First-principles data

| Compound | System | Functional | Remark | Result |
|---|---|---|---|---|
| Zn_1 on Zr(0001) | - | transition-state theory on RPBE with PBEsol's prefactor | the same calculation in r2SCAN+rVV10 missed its lab check on barriers; the program warned about an electronic state; the slab's magnetism may be an artefact | surface-diffusion hop rate per path, lowest-barrier direction, 25 °C 1.8e+10 s⁻¹; surface-diffusion hop rate per path, lowest-barrier direction, 100 °C 4.8e+10 s⁻¹ |
| otherwise bare InP(110) | reaction H* + H* → H2(g) (recombinative desorption) at two top atoms that face each other across a trough (In-H and P-H), surface cell area 1.47 nm² | RPBE//r2SCAN+rVV10 | r2SCAN+rVV10 missed its lab check on barriers | forward activation energy 0.66 eV; reverse activation barrier measured from the adsorbed final state 0.92 eV |